| Crystal | Symmetry | Method | Mean distance from Bi to its 3 nearest neighbours [Å] |
|---|---|---|---|
| Bi3In4S4Sb | P1 | r2SCAN+D3(BJ) | 2.949 |